* carbon in No. 227, substitutional silver, charge +2, spin 1/2, about C3v symmetry, nucleus: C with 3 C at 1.47 to 1.50 Å and 1 Ag at 1.90 Å, 3.16 Å from the atom with the most spin, mean of 3 alike: DD-PBE0 on HSE06 geometries carbon-13 contact hyperfine coupling 3.35 MHz, anisotropic ¹³C HFC A_aniso (A∥ = A_iso + 2A_aniso) 4.54 MHz, Voronoi atomic spin population ρ 0.033 electrons
* 4H-silicon carbide in No. 186, fluorine replacing carbon next to phosphorus replacing carbon, 4H polytype, charge +1, spin 1/2, on the quasi-cubic site of C and the quasi-cubic site of C, about C1 symmetry, nucleus: C with 4 Si at 1.87 to 1.89 Å, 4.98 Å from the atom with the most spin: DD-PBE0 on HSE06 geometries carbon-13 contact hyperfine coupling 28.0 MHz, anisotropic ¹³C HFC A_aniso (A∥ = A_iso + 2A_aniso) 2.38 MHz, Voronoi atomic spin population ρ 0.026 electrons
* w-aluminum nitride, carbon replacing nitrogen next to zinc replacing aluminum, charge -1, spin 1/2, about C3v symmetry, nucleus: C with 3 Al at 1.91 Å and 1 Zn at 2.12 Å, part of the defect and with the most spin: r2SCAN on HSE06 geometries (remark: in a test radical the isotropic part was over 25% off the all-electron value) carbon-13 contact hyperfine coupling 66.1 MHz, anisotropic ¹³C HFC A_aniso (A∥ = A_iso + 2A_aniso) 52.2 MHz